Computed values

crystal, system, theory, remark, net growth per cycle (GPC) of Ru at 200 °C [atoms/nm²], net growth per cycle (GPC) of Ru at 300 °C [atoms/nm²]
"thermal ALD of Ru on Ru(10-15) from Ru(Me-amd)2(CO)2, then B2H6", "doses: 10 Pa for 2 s then 100 Pa for 10 s, with 5 s purges, Me-amd: N,N'-dimethylacetamidinate", a mean-field microkinetic model on rev-vdW-DF2 (worse than guessing on published processes), "this model missed its lab check; every site acts as a step edge in the model; the precursor already loosens a ligand as it lands; the model has no sink for the precursor's carbon, so any that stays limits growth; saturation is unsure, as dense layers rebuild the surface; no growth of Ru, with solid B favoured; that may be false, as this functional puts deposition too far uphill", 0.00, 0.012